Calculations on Zr$_{3}$InN$_{2}$ (P6$_{3}$/mmc) (gap: HSE06, wavelength: 193, period: 100, width: 30, height: 150) with PBEsol, with independent particles yield a n (film, λ = 193 nm) of 1.97 and a k (film, λ = 193 nm) of 2.00.
Calculations on VSc$_{3}$O$_{6}$ (Ia$\bar{3}$) (gap: HSE06, wavelength: 193, period: 100, width: 30, height: 150) with r²SCAN+U with the gap of HSE06, with independent particles yield a n (film, λ = 193 nm) of 2.63 and a k (film, λ = 193 nm) of 0.23.